DFT results

Calculations on a C-for-O substitution (C<sub>O</sub>) in Ca<sub>4</sub>IrO<sub>6</sub> (R-3c, No. 167) (1 out of 24) with GGA-PBEsol yield a net spin moment of the cell of 2 μB and a largest spin moment on one atom of 0.412 μB.
With WC, we obtain for Li2Sr2AsP (Pmc21) a hole mass (harmonic mean over directions) of 0.338 m_e and an energy of mixing from LiSrAs and LiSrP in the Pnma structure of 2.993 meV/atom.
With r2SCAN+D3(BJ), we obtain for the (110) surface of ScZrRuAg (P4mm) (4.5 Å film) a density of states within about 0.2 eV of the Fermi level of 0.665 states/eV per atom.
Calculations on the (10-10) surface of Ca3PtGa3Sn2 (P-62m) (6.2 Å film) with GGA-PBEsol yield a work function of 3.58 eV.